Calculated properties

r2SCAN meta-GGA gives Zn<sub>2</sub>GeSiP<sub>4</sub> in I-4 a volume of 19.4 Å³/atom.